GGA-PBEsol gives monoclinic Al2In2N3P (Pm, monoclinic) an average nearest-neighbor distance at the 4-coordinate In site of 2.240 Å.
GGA-PBEsol gives Ga2In2PAs3 (Cm) an average nearest-neighbor distance at the 4-coordinate In site of 2.579 Å.
PBE+D3(BJ) gives monoclinic InTeI (P2_1/c, monoclinic) an average nearest-neighbor distance at the 4-coordinate In site of 2.895 Å.
GGA-PBEsol predicts that monoclinic Al3InO6 (Pm, monoclinic) has an average nearest-neighbor distance at the 4-coordinate In site of 2.030 Å.
r2SCAN meta-GGA gives monoclinic In4CdZnSe8 (C2, monoclinic) an average nearest-neighbor distance at the 4-coordinate In site of 2.609 Å.
GGA-PBEsol gives monoclinic In4PAs3 (Pm, monoclinic) an average nearest-neighbor distance at the 4-coordinate In site of 2.615 Å.
GGA-PBE predicts that monoclinic In5PAs2Sb2 (Cm, monoclinic) has an average nearest-neighbor distance at the 4-coordinate In site of 2.740 Å.
GGA-PBEsol gives monoclinic InGa5P4As2 (Cm, monoclinic) an average nearest-neighbor distance at the 4-coordinate In site of 2.540 Å.